DFT results

compound; system; theory; ⟨dNN⟩ [Å]; geometric thickness (center to center of the outermost atoms) [Å]; substituent–host NN distance in the slab [Å]
Fe4CoSi; (101) film, about 11 Å thick (on the ordered crystal's own axes), with Ni for the outermost Fe; PBEsol; 2.360; 9.500; 2.282